{"compound": "triclinic ZnLuGaSe₂STe", "space_group": "#1", "method": "r2SCAN", "static dielectric constant": 13}
{"compound": "Cs3SeO4F", "space_group": "P-43m", "method": "PBEsol", "static dielectric constant": 7}
{"compound": "BaTiN2", "space_group": "P4/nmm", "method": "PBEsol", "remark": "doubtful", "static dielectric constant": 38}
{"compound": "orthorhombic Cd₂AlNO₂", "space_group": "#36", "method": "PBEsol", "remark": "doubtful", "static dielectric constant": 11}
{"compound": "CsKNb2O6", "space_group": "R3m", "method": "PBEsol", "static dielectric constant": 21}
{"compound": "cubic Li₆SbO₅I", "space_group": "#216", "method": "r2SCAN+D3(BJ)-ATM", "static dielectric constant": 9}
{"compound": "LaS2", "space_group": "C2/m", "method": "PBEsol", "static dielectric constant": 16}
{"compound": "rhombohedral Na₂TaBiO₆", "space_group": "#146", "system": "under biaxial strain of +0.8% in the (101̄0) plane", "method": "PBEsol", "static dielectric constant": 61}
{"compound": "monoclinic SrHfV₂O₈", "space_group": "#12", "system": "uniaxial strain ε = +1.5% along [001]", "method": "PBEsol", "static dielectric constant": 15}
{"compound": "rhombohedral Cs₃NbSeTe₃", "space_group": "#160", "method": "PBEsol", "static dielectric constant": 9}
{"compound": "monoclinic ordered Cs₂PtSTe₀.₅Se₀.₅", "space_group": "#8", "system": "at 6 GPa", "method": "r2SCAN", "static dielectric constant": 8}
{"compound": "tetragonal LuNa₂GaS₄", "space_group": "#82", "method": "PBEsol", "static dielectric constant": 7}
{"compound": "Ba2HfS4", "space_group": "I4/mmm", "method": "r2SCAN", "static dielectric constant": 31}
{"compound": "monoclinic Mg₂S₃O", "space_group": "#4", "method": "PBEsol", "static dielectric constant": 12}
{"compound": "trigonal CaZn₂O₃", "space_group": "#157", "method": "PBEsol", "static dielectric constant": 10}
{"compound": "trigonal RaBi₂O₆", "space_group": "#162", "method": "PBEsol", "static dielectric constant": 12}